Simulation summary

With revPBE, we obtain for ZnSiBi2 (R3m) (remark: doubtful: it includes the strain energy of another functional's geometry) a heat of formation of 0.2 eV/atom.

Calculations on FeNiB2 (I-4m2) with MACE-MPA-0 (machine-learned potential) yield a heat of formation of -0.3 eV/atom.

With PBE+U, we obtain for La8Ni2V2O17 (C2) a heat of formation of -3.2 eV/atom.

With PET-MAD-S 1.6+D3(BJ) (machine-learned potential), we obtain for HfZrCl8 (P2) a heat of formation of -2.2 eV/atom.

With PET-MAD-S 1.6 (machine-learned potential), we obtain for HfNbCN (P4/mmm) a heat of formation of -1.3 eV/atom.

With DFT (r2SCAN), we obtain for Al4NPAs2 (R3m) a heat of formation of -0.6 eV/atom.

Calculations on In4Al2P5Sb (Pm) with DFT (PBEsol) yield a heat of formation of -0.3 eV/atom.

With rev-vdW-DF2, we obtain for MnZrO2Br2 (Pmm2) a heat of formation of -2.2 eV/atom.

With PBE+U, we obtain for K6MnO4 (P63mc) a heat of formation of -1.4 eV/atom.

With PET-MAD-S 1.6 (machine-learned potential), we obtain for MgHgSeTe (Pmm2) a heat of formation of -0.7 eV/atom.

With SevenNet-l3i5 (machine-learned potential), we obtain for Li2La (Fd-3m) a heat of formation of 0.1 eV/atom.

With PBE+U, we obtain for Gd2Mo4Si5 (Ibam) a heat of formation of -0.5 eV/atom.